Calculated properties

formula; space group; case; lab value; theory; remark; result
Ga2MgSiN4(110) surface; No. 121; -; -; G₀W₀@r2SCAN, with the vacuum from r2SCAN; from the mean of two faces 0.9 eV apart; "E_vac − E_CBM (G0W0, most stable face) 2.62 eV; G₀W₀ ionization energy (IE) of the lowest-energy facet 7.24 eV"
AlCoFeTi(110) surface; No. 216; -; -; band alignment in G0W0 (on r2SCAN's bands); -; E_vac − E_CBM (G0W0, most stable face) 4.00 eV
B1 aluminium nitride(100) surface; -; -; AlN (P63mc): electron affinity 1.9 eV, ionisation energy 9.5 eV (air-exposed epitaxial film, unchanged after sputter and anneal, synchrotron ARUPS); G₀W₀@r2SCAN, with the vacuum from r2SCAN; -; "E_vac − E_CBM (G0W0, most stable face) -0.87 eV; G₀W₀ ionization energy (IE) of the lowest-energy facet 6.02 eV"
Sc2Ge2O7; Fd-3m; (100) surface; -; G₀W₀@r2SCAN, with the vacuum from r2SCAN; a learned potential puts a cut that couldn't be used 0.37 J/m² lower; "E_vac − E_CBM (G0W0, most stable face) 2.61 eV; G₀W₀ ionization energy (IE) of the lowest-energy facet 9.05 eV"